Calculated properties

## InGaZnO4 (amorphous), O atom (bonded to 2 In and 2 Ga; 3.97 Å from the defect) at an O vacancy holding one H (charge -1; as H on metal; the missing O was bonded to 3 In and 1 Zn; nearest metals Zn at 1.6 Å, In at 1.9 Å, In at 2.4 Å, In at 2.4 Å and Ga at 3.5 Å)
r²SCAN results
remark: not checked against measurements; a learned potential made the glass; metals trap two of the electrons, and in HSE06 such forms are almost never as stable as charge +1; without the cell's charged background, about 0.2 eV higher per unit of positive charge; with the core hole its sign may differ
O 1s binding energy shift without final-state effects, relative to the O average in the defect-free film: 0.32 eV
initial-state ΔBE(O 1s) vs. the same atom without the defect: -0.28 eV